According to r²SCAN, α-quartz GeO2 (P3221) has a net moment of 0.00 μB per atom.
According to r²SCAN, K3CuF6 (P21/c) (remark: the magnetic order is undecided) has a net moment of 0.00 μB per atom.
At the GGA-PBEsol level, NaLaTa2O7 (Imma) shows a net moment of 0.00 μB per atom.
At the r2SCAN+rVV10 level, Y3IrO6 (R-3) shows a net moment of 0.00 μB per atom.
At the r²SCAN level, RbHf5N6 (R-3m) shows a net moment of 0.00 μB per atom.
According to r2SCAN+rVV10, AcBN2 (R-3c) has a net moment of 0.00 μB per atom.
At the r²SCAN level, LaBiO2Se (P4/mmm) shows a net moment of 0.00 μB per atom.
According to r2SCAN0, Ba26HfCO26 (Fm-3m) has a net moment of 0.00 μB per atom.
According to HSE, HfZr2N4 (Cmcm) has a net moment of 0.00 μB per atom.
According to r²SCAN, Ni5Sn12 (P4/mmm) has a net moment of 0.00 μB per atom.
At the r²SCAN level, Tb6FeSb2 (P-62m) (remark: 4f moments left out) shows a net moment of 0.06 μB per atom.
According to DFT-LDA, Ti7CdC6H2 (R-3m) has a net moment of 0.00 μB per atom.
At the r2SCANh level, In4Se5S (C2/m) shows a net moment of 0.00 μB per atom.
According to r2SCAN+rVV10, Zr3Ru4Bi (Im-3m) (remark: the magnetic order is undecided) has a net moment of 0.00 μB per atom.
At the r²SCAN level, PdPtZnPb (Cmcm) shows a net moment of 0.00 μB per atom.
At the r²SCAN level, Ag2Hg2SiSeS4 (P1) shows a net moment of 0.00 μB per atom.